Computed values

When Y4Zn3In [R-3m] (+1% equibiaxial strain in (11-20)) is calculated with DFT-r2SCAN, the computed band gap is 0.00 eV.

We ran DFT (LDA) on Co2NiIn [P4/mmm] and found that its average volume per atom is 12.1 Å³ per atom.

When LaScSi [I4/mmm] is calculated with PET-OMat-S (machine-learned potential), the ΔEf is -0.62 eV/atom.

We ran MACE-MPA-0 (machine-learned potential) on InAl2Sb3 [Imm2] (applied [010]–[100] shear of +2.25%) (remark: without LO-TO splitting) and found that its highest phonon wavenumber at q = 0 (without LO–TO splitting) is 286 cm⁻¹.

When Y2Ag5Si2 [P4/mmm] is calculated with DFT-r2SCAN, the bulk modulus is 90 GPa.

When Ir8Ni3 [C2/m] (-0.75% [001] uniaxial strain) is calculated with DFT-r2SCAN, the unit cell dimension a is 8.458 Å, the unit-cell parameter b is 3.749 Å, the lattice constant c is 9.550 Å, the crystal density is 19.41 g cm⁻³, the mean nearest-neighbour distance is 2.635 Å and the minimum first-shell distance around Ni is 2.626 Å.

We ran WC on Hf2O [P-3m1] and found that its density of states within about 0.2 eV of the Fermi energy is 0.245 states/eV per atom and its mean Fermi speed is 6.438 10⁵ m/s.

When Ir6Ge2Si [P-62m] (cell parameters taken from Ni6Ge2Si) is calculated with DFT-PBEsol, the density of states within about 0.2 eV of the Fermi energy is 0.950 states/eV per atom, the elastic stiffness constant C11 is 718.5 GPa, the elastic stiffness constant C12 is 686.4 GPa, the elastic stiffness constant C13 is 878.6 GPa, the elastic stiffness constant C33 is 232.6 GPa and the elastic stiffness constant C44 is 242.1 GPa.